Q: What does r²SCAN give for the BaPt₂Ga₃(110) surface (space group Cmcm, no. 63)?
A: The surface energy is 0.80 J m-2.

Task: estimate the r2SCAN+rVV10 result for the thallium antimony telluride(0001) surface (space group R-3m, no. 166) (alternative termination).
Answer: surface energy 0.40 J m-2

Q: What does r2SCAN+rVV10 give for the stannite CuZn₂InS₄(101) surface?
A: The surface energy is 0.75 J m-2.

Task: estimate the r²SCAN result for the LaPd₂Au(111) surface (space group P4/mmm, no. 123).
Answer: surface energy 0.85 J m-2

Q: What does r2SCAN+rVV10 give for the Li₃Ag₃Sn(11-20) surface (space group P6₃/m, no. 176)?
A: The surface energy is 0.87 J m-2.

Task: estimate the r²SCAN result for the FeGa₂O₄(211) surface (space group Imma, no. 74).
Answer: surface energy 1.17 J m-2

Task: estimate the r²SCAN result for the Li₂Mg₂Ag₅(113) surface (space group P-1, no. 2).
Answer: surface energy 0.88 J m-2

Task: estimate the r²SCAN result for the Nb₃V(111) surface (space group Fm-3m, no. 225).
Answer: surface energy 2.55 J m-2

Task: estimate the r2SCAN+rVV10 result for the CaMg₂As₂(0001) surface (space group P-3m1, no. 164).
Answer: surface energy 0.82 J m-2

Task: estimate the r²SCAN result for the (010) surface of La2W19O57 (space group P-1).
Answer: surface energy 1.07 J m-2

Task: estimate the r²SCAN result for the BeHgSi₂P₄(101) surface (space group I-4, no. 82) (remark: may be polar).
Answer: surface energy 1.03 J m-2

Q: What does r²SCAN give for the (10-13) surface of YZnAl (space group P63/mmc)?
A: The surface energy is 1.28 J m-2.

Q: What does r²SCAN give for the (121) surface of PdZn4 (space group I4/m)?
A: The surface energy is 0.99 J m-2.

Q: What does r²SCAN give for the ordered La₄Sn₀.₂₅Si₂.₇₅(001) surface (space group P-4, no. 81)?
A: The surface energy is 0.96 J m-2.

Task: estimate the r²SCAN result for the (111) surface of Fe8PdGa7Te8O48 (space group C2).
Answer: surface energy 1.03 J m-2

Q: What does r2SCAN+rVV10 give for the PdGeTe₄(10-1) surface (space group P2/m, no. 10)?
A: The surface energy is 0.49 J m-2.